Simulation summary

Crystal & System & Method & Remark & Excess stress per surface in the direction of the 5.01 Å cell edge (positive values tensile) [N/m] & Excess stress per surface transverse to the 5.01 Å cell edge (positive values tensile) [N/m] & Absolute excess shear stress per surface along the 5.01 Å lattice vector [N/m] \\
\hline
unsupported 6-cation-layer (001) slab cleaved from ferroelectric o-HfO$_2$ (Pca21) & polar axis c, each side gains 2 H$_2$O for every 26 Å² cell, face names follow the film's polarization when cut & r2SCAN+rVV10 & not checked against measurements; the film left that phase as it relaxed, and what it became depends on the search & -9.78 & -5.90 & 0.01 \\